At the the relaxation of a second structure type (r2SCAN) level, IrSi2 (Fm-3m) shows a DFT energy gap shift ΔE_g on conversion to the rutile-type polymorph of 0.00 eV and a volume change on transformation to the rutile structure of 19.9 %.